First-principles data

With HSE06 on r2SCAN geometries, we obtain for interstitial Li in a-Si:H with 10 at.% H (Fermi level in the centre of the gap) (remark: not checked against measurements; a learned potential made the glass) a most stable charge state of 1 e. Calculations on C_As at the As core of the 90° Shockley partial dislocation in GaAs (F-43m, #216) (Burgers vector 1/6⟨112⟩, line along ⟨110⟩, glide plane (111), core structure: glide set, with the double-period reconstruction, one defect per 16.0 Å of line) with HSE06 on r2SCAN geometries (remark: not checked against measurements) yield a most stable charge state (at the core, Fermi level at mid-gap) of -1 e and a most stable charge state (in the bulk, Fermi level at mid-gap) of -1 e. Calculations on an Mg atom inserted into amorphous Zr2Al2O7 (Fermi level in the centre of the gap) with r2SCAN meta-GGA (remark: not checked against measurements; a learned potential made the glass) yield a most stable charge state of 2 e. With DD-PBE0 on r2SCAN geometries, we obtain for an extra Bi atom in amorphous SiO2 (Fermi level at mid-gap) (remark: not checked against measurements; a learned potential made the glass) a most stable charge state of 1 e. With r2SCAN meta-GGA, we obtain for an extra Rb atom in organosilicate glass (SiCOH) with two methyl groups to three Si (Fermi level at mid-gap) (remark: not checked against measurements; the glass is a bond-switching model) a most stable charge state of 1 e. Calculations on an extra Li atom in amorphous MgSiO3 (Fermi level at mid-gap) with DD-PBE0 on r2SCAN geometries (remark: not checked against measurements; a learned potential made the glass) yield a most stable charge state of 1 e. Calculations on Tl_i in a-SiN:H ([H] = 20 at.%) (Fermi level in the centre of the gap) with PBEsol on r2SCAN geometries (remark: not checked against measurements; the glass is a bond-switching model; the guest binds to a flaw of the glass in some cells) yield a most stable charge state of 1 e. Calculations on an La atom inserted into amorphous La2O3 (Fermi level in the centre of the gap) with HSE06 on r2SCAN geometries (remark: not checked against measurements; a learned potential made the glass) yield a most stable charge state of 3 e. Calculations on a single N vacancy at a mixed ⟨c+a⟩ TD in GaN (P6_3mc, #186) (b = 1/3⟨11-23⟩, line direction [0001], slip plane (1-100), lowest-energy core found, one defect every 10.4 Å along the line) with HSE06 on r2SCAN geometries (remark: not checked against measurements) yield a most stable charge state (at the core, Fermi level at mid-gap) of 1 e, a most stable charge state (in the bulk, Fermi level at mid-gap) of 1 e, a transition level above the bulk valence band (+3/+1, at the core) of 1.06 eV, a transition level above the bulk valence band (+1/-1, at the core) of 2.46 eV, a transition level above the bulk valence band (+3/+1, in the bulk) of 0.42 eV and a transition level above the bulk valence band (+1/0, in the bulk) of 3.10 eV. With HSE06 on r2SCAN geometries, we obtain for nitrogen interstitial at the 90° Shockley partial in Si (Fd-3m, #227) (Burgers vector 1/6⟨112⟩, line along ⟨110⟩, glide plane (111), core structure: glide set, with the single-period reconstruction, one defect per 15.4 Å of line) (remark: not checked against measurements) a most stable charge state (at the core, Fermi level at mid-gap) of 0.00 e, a most stable charge state (in the bulk, Fermi level at mid-gap) of 0.00 e, a transition level above the bulk valence band (+1/0, at the core) of 0.14 eV, a transition level above the bulk valence band (0/-1, at the core) of 0.68 eV, a transition level above the bulk valence band (+1/0, in the bulk) of 0.52 eV and a transition level above the bulk valence band (0/-1, in the bulk) of 0.87 eV. Calculations on an interstitial Bi atom in amorphous hydrogenated silicon carbonitride, a-SiCN:H, containing 39 at.% H (Fermi level in the centre of the gap) with DD-PBE0 on r2SCAN geometries (remark: not checked against measurements; the glass is a bond-switching model) yield a most stable charge state of 0.00 e. Calculations on an extra Ge atom in amorphous Al2O3 (Fermi level at mid-gap) with r2SCAN+rVV10 on r2SCAN geometries (remark: not checked against measurements; a learned potential made the glass) yield a most stable charge state of 2 e. Calculations on Na interstitial in amorphous SiBCN with an H content of 8% (Fermi level in the centre of the gap) with r2SCAN+rVV10 on r2SCAN geometries (remark: not checked against measurements; the glass is a bond-switching model; the guest binds to a flaw of the glass in some cells) yield a most stable charge state of 1 e. With DD-PBE0 on r2SCAN geometries, we obtain for an extra Ca atom in organosilicate glass (SiCOH) with one methyl group to three Si (Fermi level at mid-gap) (remark: not checked against measurements; the glass is a bond-switching model) a most stable charge state of 2 e. Calculations on an Cu atom inserted into amorphous Ga2O3 (Fermi level in the centre of the gap) with r2SCAN meta-GGA (remark: not checked against measurements; a learned potential made the glass) yield a most stable charge state of 2 e. With DD-PBE0 on r2SCAN geometries, we obtain for an extra Li atom in organosilicate glass (SiCOH) with one methyl group to three Si (Fermi level at mid-gap) (remark: not checked against measurements; the glass is a bond-switching model) a most stable charge state of 1 e. Calculations on an Na atom inserted into amorphous SrTiO3 (Fermi level in the centre of the gap) with r2SCAN+rVV10 on r2SCAN geometries (remark: not checked against measurements; a learned potential made the glass) yield a most stable charge state of 1 e. Calculations on an interstitial Sn atom in fluorinated silicate glass (SiOF) containing 7% F (Fermi level in the centre of the gap) with r2SCAN+rVV10 on r2SCAN geometries (remark: not checked against measurements; the glass is a bond-switching model) yield a most stable charge state of 1 e. With DD-PBE0 on r2SCAN geometries, we obtain for one excess Cs atom in organosilicate low-k dielectric (SiCOH) with 1/4 of bridges as CH2 (Fermi level in the centre of the gap) (remark: not checked against measurements; the glass is a bond-switching model) a most stable charge state of 1 e. Calculations on an extra Mo atom in H-free amorphous silicon oxycarbide with 9% C (Fermi level in the centre of the gap) with DD-PBE0 on r2SCAN geometries (remark: not checked against measurements; the glass is a bond-switching model; no lower charge was tried) yield a most stable charge state of 0.00 e. With DD-PBE0 on r2SCAN geometries, we obtain for an Cu atom inserted into amorphous Nb2O5 (Fermi level in the centre of the gap) (remark: not checked against measurements; a learned potential made the glass) a most stable charge state of 2 e. Calculations on an isolated Na atom dissolved in a-SiOₓ of composition x = 1.75 (Fermi level in the centre of the gap) with r2SCAN meta-GGA (remark: not checked against measurements; the glass is a bond-switching model) yield a most stable charge state of 1 e. Calculations on an Cu atom inserted into amorphous HfAl2O5 (Fermi level in the centre of the gap) with r2SCAN+rVV10 on r2SCAN geometries (remark: not checked against measurements; a learned potential made the glass) yield a most stable charge state of 1 e. Calculations on V_C at the a-type TED in SiC (P6_3mc, #186) (4H stacking, [0001] line with b = 1/3⟨11-20⟩, glide on (1-100), lowest-energy reconstruction found for the core, single defect per 10.1 Å length of dislocation) with HSE06 on r2SCAN geometries (remark: not checked against measurements) yield a most stable charge state (at the core, Fermi level at mid-gap) of 0.00 e, a most stable charge state (in the bulk, Fermi level at mid-gap) of 2 e, a transition level above the bulk valence band (+1/0, at the core) of 1.03 eV, a transition level above the bulk valence band (+2/+1, in the bulk) of 1.64 eV, a transition level above the bulk valence band (+1/0, in the bulk) of 1.69 eV and a transition level above the bulk valence band (0/-2, in the bulk) of 2.76 eV. Calculations on an extra Be atom in amorphous SiO2 (Fermi level at mid-gap) with r2SCAN meta-GGA (remark: not checked against measurements; a learned potential made the glass; no lower charge was tried) yield a most stable charge state of 0.00 e. Calculations on Co_i in a-SiN:H ([H] = 20 at.%) (Fermi level in the centre of the gap) with r2SCAN+rVV10 on r2SCAN geometries (remark: not checked against measurements; the glass is a bond-switching model; no lower charge was tried) yield a most stable charge state of 0.00 e. Calculations on yttrium interstitial in methylated silica glass (SiCOH) with two methyls per three silicon atoms (Fermi level in the centre of the gap) with HSE06 on r2SCAN geometries (remark: not checked against measurements; the glass is a bond-switching model; a higher charge may be more stable) yield a most stable charge state of 1 e. With HSE06 on r2SCAN geometries, we obtain for an Sr atom inserted into amorphous Al2O3 (Fermi level in the centre of the gap) (remark: not checked against measurements; a learned potential made the glass) a most stable charge state of 2 e. Calculations on substitutional Sn on the Ge site at the 90° Shockley partial dislocation in Ge (Fd-3m, #227) (Burgers vector 1/6⟨112⟩, line along ⟨110⟩, glide plane (111), core structure: glide set, with the double-period reconstruction, one defect per 16.1 Å of line) with HSE06 on r2SCAN geometries (remark: not checked against measurements; an electronic state is unsure) yield a most stable charge state (at the core, Fermi level at mid-gap) of 0.00 e and a most stable charge state (in the bulk, Fermi level at mid-gap) of 0.00 e. With r2SCAN meta-GGA, we obtain for an Al atom inserted into amorphous Al2SiO5 (Fermi level in the centre of the gap) (remark: not checked against measurements; a learned potential made the glass) a most stable charge state of 3 e. Calculations on a single Mo impurity in OSG (SiCOH) with a CH3/Si ratio of 1 (Fermi level in the centre of the gap) with HSE06 on r2SCAN geometries (remark: not checked against measurements; the glass is a bond-switching model; a higher charge may be more stable) yield a most stable charge state of 1 e. Calculations on Ca_i in a-SiN:H ([H] = 20 at.%) (Fermi level in the centre of the gap) with HSE06 on r2SCAN geometries (remark: not checked against measurements; the glass is a bond-switching model; no lower charge was tried; the guest binds to a flaw of the glass in some cells) yield a most stable charge state of 0.00 e.